{"formula": "Ta2MnPd8", "sg": "C2/m, #12", "xc": "DFT-r2SCAN", "Fermi-level DOS including spin-orbit effects [per eV per atom]": 0.54}
{"formula": "TlAuS2", "sg": "P4/mbm, #127", "xc": "r2SCAN+rVV10", "Fermi-level DOS including spin-orbit effects [per eV per atom]": 0.03}